* ordered Sc₀.₂₅Ga₀.₇₅N (space group Cm, monoclinic), Mg_Ga, 2a (0.24, 0, 0.9): r2SCAN with HSE06 band edges (0/-1) CTL above the VBM 0.61 eV, (0/-1) CTL below the CBM 2.77 eV
* Ge5AsTe4 (space group I4/mmm), (101) surface, ending in Te over Ge, Te, Ge, Te, Ge and Te and, on the other side, ending in Ge over As: r2SCAN+rVV10 surface energy averaged over both terminations 0.40 J m-2, azimuthally averaged mean surface stress (tensile > 0) 0.3 N/m
* Y₃InO₆ (space group R3̄, rhombohedral), v_In, 3b (0, 0, 0.5): r2SCAN with HSE06 band edges (-2/-3) CTL above the VBM 1.95 eV, (-2/-3) CTL below the CBM 3.25 eV
* C-type yttrium(III) oxide, v_Y: DFT-HSE06 (remark: the host may rearrange around v_Y(+1)) (+1/0) CTL above the VBM 0.90 eV, (+1/0) CTL below the CBM 4.76 eV